Computed values

We ran r²SCAN+rVV10 on H2S/m-ZrO2(-111) (clean surface) (molecular adsorption, coverage 0.75 nm⁻²) (remark: at best metastable, as a reacted form is lower in r2SCAN+rVV10) and found that its surface deformation energy is 0.15 eV, its adsorbate strain energy (distortion/interaction analysis) is 0.03 eV, its interaction term of the adsorption energy, with adsorbate and surface in their deformed geometries is -1.02 eV, its ΔEc,nl on adsorption (nonlocal dispersion term) is -0.19 eV, its adsorption ΔZPE is 0.08 eV and its largest harmonic wavenumber of the adsorbed species is 2672 1/cm.
When RhCl(CO)2* dissociation into RhCl(CO)* and CO* on Si-precovered Rh(111) (9.9 Si/nm²) (periodic surface cell of 1.01 square nanometres) is calculated with harmonic transition-state theory on optB88-vdW//rev-vdW-DF2 (remark: the same calculation in rev-vdW-DF2 missed its lab check on clean surfaces' barriers; a pose with a barely broken bond is lower; an adsorbed state may be short-lived; it may split as it lands; may be too fast, as any rise to the separated fragments isn't counted), the log10 k_fwd (s⁻¹) at 200 °C is 11.9, the log10 k_fwd (s⁻¹) at 300 °C is 12.3 and the log10 k_fwd (s⁻¹) at 400 °C is 12.7.